With LAK on r2SCAN geometries, we obtain for an O atom (bonded to 1 In, 2 Ga and 1 Zn; 3.44 Å from the defect) at interstitial H (charge +1; as a hydroxyl; nearest metals Zn at 2.2 Å, Ga at 2.4 Å, In at 2.7 Å, Ga at 2.8 Å and In at 2.9 Å) in amorphous InGaZnO<sub>4</sub> (remark: such values missed their lab check; a learned potential made the glass) a nuclear quadrupole coupling constant C_Q of ¹⁷O of -2.31 MHz.